| Crystal | System | Method | Result |
|---|---|---|---|
| initially bare Ru(0001), then modified (added H: 4.0 per nm²) | recoil ejection of H from the surface, kick along the outward normal to the H atom, which has 3 H-Ru bonds to the surface and is outermost, 0.76 nm² cell at 0 K, one trajectory after a recoil of 3.101 eV | r2SCAN molecular dynamics | magnetic moment within the H's atomic spheres (at 2.28 fs) 0.00 μB; magnetic moment within the H's atomic spheres (at 4.98 fs) 0.00 μB; magnetic moment within the H's atomic spheres (at 8.82 fs) 0.26 μB; magnetic moment within the H's atomic spheres (at 13.66 fs) 0.33 μB |
| β-Si3N4(0001) with 6.0 Cl and 6.0 NH per nm² | recoil ejection of H from the surface, kick along the outward normal to the H atom, which has 1 H-N bond to the surface and lies 1.01 Å below the highest atom, 1.50 nm² cell at 0 K, one trajectory after a recoil of 5.4 eV | r2SCAN molecular dynamics | magnetic moment within the H's atomic spheres (at 43.84 fs) 0.38 μB |